According to TASK on r2SCAN geometries, Sb-doped Ge (Fd-3m, 3.12 at.% substitutional Sb, 1.4×10²¹ cm⁻³) (neutral dopants in a periodic supercell, undoped r2SCAN lattice parameters, without SOC, CBM taken at L) (remark: not checked against measurements) has a height of the zone-center valley above the bottom of the conduction band in the pure host of -0.077 eV, a change with doping in the energy of the zone-centre valley relative to the conduction band edge of 0.043 eV, a height of the valley at 0.81 of the Γ-to-X distance above the bottom of the conduction band in the pure host of 0.439 eV and a change from undoped to doped in the band-edge-referenced energy of the conduction valley 0.81 of the way from the zone centre to X of -0.047 eV.

At the LAK on r2SCAN geometries level, c-Ge (Fd-3m) at a substitutional C doping level of 3.4×10²⁰ cm⁻³ (atomic fraction 0.781%) (neutral dopants in a periodic supercell, undoped r2SCAN lattice parameters, without SOC, CBM taken at L) (remark: not checked against measurements) shows a height of the zone-center valley above the bottom of the conduction band in the pure host of 0.032 eV, a change with doping in the energy of the zone-centre valley relative to the conduction band edge of -0.109 eV, a height of the valley at 0.81 of the Γ-to-X distance above the bottom of the conduction band in the pure host of 0.301 eV and a change from undoped to doped in the band-edge-referenced energy of the conduction valley 0.81 of the way from the zone centre to X of 0.019 eV.

According to TASK on r2SCAN geometries, C-doped Ge (Fd-3m, 3.12 at.% substitutional C, 1.4×10²¹ cm⁻³) (neutral dopants in a periodic supercell, undoped r2SCAN lattice parameters, without SOC, CBM taken at L) (remark: not checked against measurements) has a height of the zone-center valley above the bottom of the conduction band in the pure host of -0.077 eV, a change with doping in the energy of the zone-centre valley relative to the conduction band edge of -0.413 eV, a height of the valley at 0.81 of the Γ-to-X distance above the bottom of the conduction band in the pure host of 0.439 eV and a change from undoped to doped in the band-edge-referenced energy of the conduction valley 0.81 of the way from the zone centre to X of 0.115 eV.

At the TASK on r2SCAN geometries level, Ge (Fd-3m) with Tl on 0.781% of the Ge sites (3.4×10²⁰ cm⁻³) (periodic array of neutral dopants, at the undoped r2SCAN lattice, no spin-orbit coupling, conduction band edge taken at L) (remark: not checked against measurements) shows a height of the zone-center valley above the bottom of the conduction band in the pure host of -0.077 eV, a change with doping in the energy of the zone-centre valley relative to the conduction band edge of -0.001 eV, a height of the valley at 0.81 of the Γ-to-X distance above the bottom of the conduction band in the pure host of 0.439 eV and a change from undoped to doped in the band-edge-referenced energy of the conduction valley 0.81 of the way from the zone centre to X of -0.001 eV.